compound  case  method  z(O) − z(top atoms of clean surface) [Å]  O off-centering distance [Å]  O–Si NN distance [Å]  net Bader charge of O [e]  Δr_max (host atoms) [Å]
O substituting for one Ni atom at a depth of 3.8 Å in Si-terminated NiSi₂(111)  optimized geometry has O off its nominal site  rev-vdW-DF2  -2.73  1.26  1.68  -1.63  0.34